Compound & Case & Functional & Remark & Transition-state energy relative to the neutral site plus a free H atom [eV] \\
\hline
an O vacancy near the interface of SiO2 on the polar faces of 4H-SiC & 5.2 Å into the amorphous SiO2 from interface 1, the Si face, (0001), of 4H-SiC against SiO2, total charge 0, reaction: Si-Si + a free H atom → Si• + H-Si, or a bridge of H & r2SCAN+rVV10 & one path at one site in one model; more than one step, with one saddle converged; not checked against measurements & -0.11 \\